(210)-oriented HfZrFe4Si2 surface (P4/mmm), spin-restricted; r2SCAN meta-GGA (remark: may be polar); surface formation energy: 2.82 J/m^2